GaP in F-43m, #216, As_Ga at the P core of the 90° Shockley partial dislocation, Burgers vector 1/6⟨112⟩, line along ⟨110⟩, glide plane (111), core structure: glide set, with the double-period reconstruction, one defect per 15.4 Å of line | DFT (r2SCAN) (remark: not checked against measurements; includes the potential of a charged line, which depends on the cell) | charge transition level ε(0/-2) at the dislocation core, relative to the bulk VBM 0.70 eV